DFT results

Within PBEsol, a (001) slab of niobium(IV) sulfide in I4$_1$/amd, tetragonal (9.5 Å film) (remark: doubtful) is found to have a density of states within about 0.2 eV of the Fermi level of 0.366 states/eV per atom.
In5Sb4Bi in R3m was studied in PBEsol (remark: without LO-TO splitting), where its top optical phonon equals 176 cm-1.
A (010) slab of Al$_2$GaIn$_2$As$_5$ in Cm, monoclinic (6.2 Å film) was studied in LDA (remark: doubtful: it includes the strain energy of another functional's geometry), where its surface energy equals 0.8 J/m2.
A neutral N interstitial in Y2Sc3AlN6 in C2/m (36-atom cell) was studied in PBE, where its theoretical gap between filled and empty levels equals 0.000 eV.
Within PET-OMat-S (machine-learned potential), MoWP₂O₁₀ in P4mm is found to have a volume of 12 Å³/atom.
The (111) surface of L12 LaSn3 in Pm-3m (11.1 Å film) was studied in PBE, where its work function equals 3.6 eV.
Within PBE, neutral Pd$_{Al}$ in AlPdLi$_2$ in F-43m, cubic (32-atom cell) is found to have a density of states within about 0.4 eV of the Fermi level of 0.391 states/eV per atom.
Within PBE+D3, a (110) slab of ordered Ge$_{0.5}$Si$_{0.5}$O$_2$ in I4$_1$md, tetragonal (8.6 Å film) (remark: doubtful: it includes the strain energy of another functional's geometry) is found to have a surface energy of 1.1 J/m2.